DFT results

Q: What does LDA give for a (100)-oriented CsCaMnCl<sub>6</sub> surface [C2] (d<sub>slab</sub> = 10.4 Å) (remark: doubtful: it includes the strain energy of another functional's geometry)?
A: The surface energy σ is 0.2 J m-2.

Task: estimate the PBEsol result for a (110)-oriented Ta<sub>2</sub>VW<sub>3</sub> surface [P4/mmm] (d<sub>slab</sub> = 8.9 Å).
Answer: surface energy σ 3.1 J m-2